Calculated properties

## Si hopping along Si¹⁺-Si³⁺-O at a Si(001)/SiO2 interface, model A (entry 6: Si-Si 2.38 Å, Si-O-Si 134°)
PET-MAD (a learned potential) results
form. energy w.r.t. the atom in c-Si: 2.97 eV
migration barrier: 1.24 eV